Computed values

Task: estimate the DFT (PBEsol) result for indium on the silicon site (In_Si) (site 1 of 6) in SnSi6C4Ge3 in P1 (substituted fraction x = 1/18).
Answer: substitutional energy -0.9 eV